## orthorhombic CoRuH3 in No. 63
PBE results
net magnetic moment μ: 0.44 μB/atom